First-principles data

## lead mercury iodide (Pb$_7$HgI$_{16}$) in C2/m
rev-vdW-DF2 results
magnetic moment per atom: 0.0 Bohr magnetons per atom